First-principles data

MgIn2 (C2/c), (001) surface, 13.7 Å film / vdW-DF3-opt2 / WF 4.05 eV
S5 Sc6 Se1(010) slab (C2/m, monoclinic), 11.0 Å thick / GGA-PBEsol / WF 2.97 eV
Cs2BiF6 (Fm-3m), (111) surface, 21.5 Å film / r²SCAN / WF 5.61 eV
TaNbNi (Fddd), (100) surface, 7.5 Å film / r²SCAN+SOC / WF 4.34 eV
NiB (Pnma), (010) surface, 8.9 Å film / BEEF-vdW / WF 5.55 eV
Ca1 Ge1 Rh1 Si2(100) slab (I4mm, tetragonal), 8.3 Å thick / BLYP / WF 3.67 eV
Ba1 Ni2 Si1, (100) surface slab, thickness: approx. 10 Å / optPBE-vdW / WF 3.02 eV
Ba3 La1 O4(010) slab (C2/m, monoclinic), 7.5 Å thick / BEEF-vdW / WF 2.86 eV
Au1 Ge1 Hf4 N2(11-20) slab (P-6m2, hexagonal), 4.8 Å thick / r²SCAN / WF 3.46 eV
Co1 Mo1 Ni2 Si5(100) slab (I-4m2, tetragonal), 7.5 Å thick / HISS / WF 4.54 eV
Co3 Hf2 Si4(001) slab (P2<sub>1</sub>/c, monoclinic), 9.6 Å thick / r²SCAN / WF 4.53 eV
Al1 Cr4 V1, (101) surface slab, thickness ~8 Å, Fe replacing the outermost Cr atoms / r²SCAN (remark: doubtful) / WF 4.27 eV
Au1 Ca1 Zn3, (100) surface slab, thickness ~8 Å, Cu replacing the outermost Au atoms / r²SCAN / WF 3.53 eV
C1 N1 Ta1 Ti1(11-20) slab (R3m, rhombohedral), 4.6 Å thick / optB88-vdW / WF 4.16 eV
CaCoNiSi2 (I-4m2), (100) surface, 7.7 Å film / GGA-PBEsol / WF 4.07 eV
Fe5 Rh1(100) slab (C2/m, monoclinic), 12.9 Å thick / r²SCAN / WF 3.70 eV
Nb3 V1(110) slab (Fm-3m, cubic), 4.5 Å thick / r²SCAN / WF 4.43 eV
Co3 Ni1(100) slab (Pmmn, orthorhombic), 7.9 Å thick / HSE06 / WF 4.45 eV
Co3 Fe1 Sc2(10-10) slab (P6<sub>3</sub>/mmc, hexagonal), 4.2 Å thick / r²SCAN / WF 3.26 eV
In2 Mg1 Sr3, (110) surface slab, thickness ~9 Å, Sn replacing the outermost In atoms / SOGGA / WF 3.12 eV
Co1 Ni2 Si4 Ti2(11-20) slab (P3m1, trigonal), 5.8 Å thick / r²SCAN+rVV10 / WF 4.48 eV
Hf3 Se1(110) slab (I-4, tetragonal), 15.3 Å thick / r²SCAN / WF 3.26 eV
SrAg2GaSi, (100) film, about 9 Å thick (on the ordered crystal's own axes), with Pd for the outermost Ag / GGA-PBEsol / WF 3.60 eV
YAu2Ga2 (I4/mmm), (100) surface, 6.0 Å film / GGA-PBEsol / WF 4.06 eV
As1 Ca1 F1 Ru1(100) slab (P4/nmm, tetragonal), 8.1 Å thick / HSE06 (remark: doubtful) / WF 3.76 eV
FePd2O6, Ni substituting for Pd in a sheet, 1 in 8 / PBEsol+SOC / WF 6.97 eV
Y4Sc3 (I4/mmm), (101) surface, 10.2 Å film / r²SCAN / WF 3.18 eV
La3Pt3P2 (Cmcm), (110) surface, 7.8 Å film / HSE06 / WF 3.56 eV
C1 Hf1 N2 Nb2(110) slab (I4mm, tetragonal), 8.9 Å thick / HSE06 / WF 2.90 eV
C2 V3(010) slab (Cmcm, orthorhombic), 18.6 Å thick / GGA-PBEsol / WF 4.66 eV
Ag1 Rh2 Zr2(100) slab (P4/mbm, tetragonal), 7.5 Å thick / r²SCAN+SOC / WF 3.65 eV
Ru1 Sb2 Y6(10-10) slab (P-62m, hexagonal), 21.1 Å thick / HSE06 / WF 2.93 eV